Calculated properties

We ran r2SCAN meta-GGA on Sr₆AlFeO₂ in Fm-3m (remark: doubtful: the cell and its end members may not have kept one structure) and found that its excess enthalpy over a mechanical mixture of Pm-3m Sr₃AlO and Pm-3m Sr₃FeO is -8.166 meV atom⁻¹.